Computed values

At the r²SCAN+SOC level, MgPb3SnSe5 in R3m (remark: doubtful: the gap is so narrow that the bands may be crossed or inverted) shows a theoretical E_gap of 0.08 eV.
In experiments on TiO2 (I41/amd), the band gap is 3.25 eV (anatase). According to HSE06 hybrid DFT, anatase TiO2 has a theoretical E_gap of 3.61 eV.
At the r2SCAN meta-GGA level, Sr2Ge in Fm-3m shows a CBM effective mass of 0.59 m_e.
According to r2SCAN meta-GGA, GaAl2N3 in P-3m1 has a wavenumber of the lowest-lying optical phonon at the Brillouin zone centre (negative if imaginary) of 161.3 1/cm, a κ_l,avg (300 K) of 22.04 W m-1 K-1, a c-axis lattice thermal conductivity at room temperature of 19.55 W m-1 K-1 and an average κ_L at room temperature (isotopically pure) of 22.18 W m-1 K-1.
According to r²SCAN+D3(BJ), Cu2SiCl6 in R3 has a crystal density of 3.319 g/cc, an average nearest-neighbor distance ⟨d_NN⟩ of 2.229 angstrom, an a-axis length of 6.140 angstrom, a c lattice constant of 16.91 angstrom and a mean distance d_avg of the 6 nearest atoms from the Si site of 2.237 angstrom.
According to BEEF-vdW, SnMgSe2 in P63mc (+1.6% uniaxial strain along [1-100]) has a strain energy of 0.747 meV per atom and an applied uniaxial stress (σ > 0 for tension) of 0.516 GPa.
At the SevenNet-l3i5 (machine-learned potential) level, WCu5Al4 in P4/mmm (remark: doubtful: it relaxed to a cell whose proportions differ from the given one's by over 8%) shows a wavenumber of the lowest-lying optical phonon at the Brillouin zone centre (negative if imaginary) of 35.60 1/cm.
According to HSE06 hybrid DFT, TiMoSi3C5 in P3m1 has a theoretical E_gap of 0.00 eV.
At the OFR2 level, CdAg2ZrS4 in I-4 (remark: doubtful: it includes the strain energy of another functional's geometry) shows an enthalpy of formation of -0.78 eV per atom.
According to optB88-vdW, TiIn in P4/mmm (same cell size and shape as TiAl) has an electronic DOS in a window of about ±0.2 eV centered on the Fermi energy of 0.708 states/eV per atom, an average band velocity magnitude at E_F of 3.897 10⁵ m/s, an orientationally averaged unscreened plasma frequency of 4.564 eV, an in-plane Drude plasma frequency of 4.973 eV, a bare c-axis plasma frequency ω_p,c of 3.608 eV and a ρ_0λ averaged over transport directions of 10.60 10⁻¹⁶ Ω m².
According to vdW-DF3-opt2, Sr2AuSb in P4/mmm (remark: without LO-TO splitting) has a highest Γ-point phonon frequency of 147 1/cm.
At the HSE06 hybrid DFT level, stannite Cu2HgSnTe4 ((001) biaxial strain, ε = +1.5%) shows a theoretical minimum direct band gap of 0.372 eV, a strain energy of 2.560 meV per atom and an average in-plane normal stress (+ tensile, − compressive) of 0.887 GPa.